Computed values

At the PBEsol level, PtAgCu (space group I4mm) shows a compression modulus of 181 GPa.
At the HSE06 level, MgTiCu4In2 (space group P4/mmm) shows a compression modulus of 101 GPa.
According to PBEsol, K2CaCdBi2 (space group P-4m2) has a compression modulus of 21 GPa.
At the SevenNet-l3i5 (machine-learned potential) level, Zr2N2O (space group I4/mmm) shows a compression modulus of 142 GPa.
According to PET-OMat-S (machine-learned potential), FeNi4 (space group Immm) has a compression modulus of 181 GPa.
At the HSE06 level, Hf3NbC2N2 (space group P-6m2) shows a compression modulus of 268 GPa.
At the PET-MAD-S 1.6 (machine-learned potential) level, KInF2Cl2 (space group P4/mmm) shows a compression modulus of 46 GPa.
At the PBEsol level, Cs2H4AsP (space group Imm2) shows a compression modulus of 13 GPa.
According to SevenNet-l3i5 (machine-learned potential), In3TeSeS (space group P3m1) (remark: doubtful: it relaxed to a cell whose proportions differ from the given one's by over 8%) has a compression modulus of 30 GPa.
At the PET-OMat-S (machine-learned potential) level, MoPtNi2 (space group I4/mmm) shows a compression modulus of 236 GPa.
According to SevenNet-l3i5 (machine-learned potential), NbMoN (space group P4/nmm) has a compression modulus of 272 GPa.
According to HSE06, RuRh2Al3 (space group P4/mmm) has a compression modulus of 220 GPa.
At the SevenNet-l3i5 (machine-learned potential) level, Pt3Cd (space group P4/mmm) shows a compression modulus of 195 GPa.
According to PBEsol, M-YTaO4 (space group C2/c) has a compression modulus of 164 GPa.
At the PBEsol level, HfZrW2Ge2 (space group I4mm) shows a compression modulus of 182 GPa.
According to PET-MAD-S 1.6 (machine-learned potential), Nb6CN5 (space group P-31m) has a compression modulus of 257 GPa.
According to PBEsol, Rb3YCl6 (space group R-3) has a compression modulus of 14 GPa.
According to PET-OMat-S (machine-learned potential), Mg2La3In (space group Cmmm) has a compression modulus of 36 GPa.
At the PBEsol level, Sr2GeN2F2 (space group P-3m1) shows a compression modulus of 62 GPa.
According to HSE06, Rh3CuIn4 (space group P4/mmm) has a compression modulus of 144 GPa.
According to MACE-MPA-0+D3(BJ) (machine-learned potential), Ba2MgTeO6 (space group Fm-3m) has a compression modulus of 114 GPa.
At the PET-OMAD-S (machine-learned potential) level, ZrTa2Ru (space group P4mm) shows a compression modulus of 174 GPa.
At the PBEsol level, Li2GaBS4 (space group I-4) shows a compression modulus of 57 GPa.
According to PBEsol, V4Si3Ge (space group R3) has a compression modulus of 186 GPa.
According to HISS, B3P2N (space group P3m1) has a compression modulus of 217 GPa.
At the PET-OMat-S (machine-learned potential) level, Ta3In (space group P4/mmm) shows a compression modulus of 150 GPa.
According to HSE06, CsRb2ReO4 (space group I-4) has a compression modulus of 28 GPa.
According to PBEsol, A15 Nb3Pt (space group Pm-3n) has a compression modulus of 225 GPa.
At the PBEsol level, MgRhSb (space group F-43m) shows a compression modulus of 107 GPa.
At the SevenNet-l3i5 (machine-learned potential) level, Mg3GaO (space group Pm-3m) shows a compression modulus of 83 GPa.
At the PET-OMAD-S (machine-learned potential) level, Hg5Se3Te2 (space group C2/m) shows a compression modulus of 55 GPa.
At the PET-OMAD-S (machine-learned potential) level, Hg2Zn2S3Te (space group P3m1) shows a compression modulus of 55 GPa.